Task: estimate the r2SCAN result for the (311) facet of full-Heusler InFeCo₂.
Answer: γ_surf 1.68 J/m^2

Q: What does r2SCANh give for monoclinic CdCuO₂ (space group #12)?
A: The mean atomic volume is 11.8 Å³/atom.

Q: What does r2SCAN+rVV10 give for monoclinic GeTeS (space group #14)?
A: The heat of formation is -0.18 eV/atom.

Task: estimate the r2SCAN result for rhombohedral CuIr₂Fe (space group #166).
Answer: theoretical density 15.79 g/cm3, decomposition energy (negative if stable) 76 meV/atom, cohesive energy of the solid 5.73 eV/atom and DOS(E_F) 0.83 per eV per atom